Simulation summary

rev-vdW-DF2 predicts that CH2N(CH2)CH2C(CH2)O on the (111) surface of copper has a net Bader charge of the adsorbate of -0.62 e, an adsorption-induced work function change at a coverage of one adsorbate per 0.9 nm² of -1.12 eV and a highest harmonic vibrational frequency of the adsorbate of 3158 1/cm.
detailed balance with unit sticking on rev-vdW-DF2 predicts that CH3CHCH2 adsorbed on Si-terminated MnP-type RhSi(011) (axes b < a < c) (remark: this method missed its lab check on binding energies) has a log10(kd/s⁻¹) for desorption at 200 °C of 8.3, a log10(kd/s⁻¹) for desorption at 300 °C of 9.9 and a log10(kd/s⁻¹) for desorption at 400 °C of 11.1.
r2SCAN meta-GGA gives boron at a substitutional site complexed with antimony at a substitutional site in diamond cubic Si (space group Fd-3m) (charge 0, C3v symmetry, local vibrational mode: the highest of 2, 2-fold degenerate) a harmonic vibrational frequency shift on substituting ¹⁰B for the defect's ¹¹B of 24.9 1/cm.
r2SCAN+rVV10 gives the ligand transfer F* + AlCl(CH3)2 → CH3* + AlFCl(CH3), which hands CH3 to a top Al atom (originally bonded to 4 F and 2 O) on amorphous AlOF (1.39 nm² surface cell) (remark: one site of one small amorphous model; the starting site has a lower form) a difference in zero-point vibrational energy between the transition state and the separated reactants of 0.07 eV and a ZPE correction to the reaction energy (separated reactants → separated products) of 0.04 eV.